| formula | system | method | remark | log₁₀ of the net reaction rate per surface site (s⁻¹) at 150 °C, side reactions ignored | log₁₀ of the net reaction rate per surface site (s⁻¹) at 250 °C, side reactions ignored | log₁₀ of the net reaction rate per surface site (s⁻¹) at 350 °C, side reactions ignored | log₁₀ of the net reaction rate per surface site (s⁻¹) at 450 °C, side reactions ignored |
|---|---|---|---|---|---|---|---|
| pristine Cu(111) | reaction C5H9O2* + H2O → tBuCOOH + OH* at a full inhibitor layer of pivalic acid (bound by tBuCOOH → C5H9O2* + ½ H2; 3.4 per nm²), 10 Pa gas pressure, 1.48 nm² cell | transition-state theory on rev-vdW-DF2//r²SCAN+rVV10 | r2SCAN+rVV10 missed its lab check on layers' densities and losses; a higher saddle may lie on the way | 0.5 | 1.6 | 2.3 | 2.7 |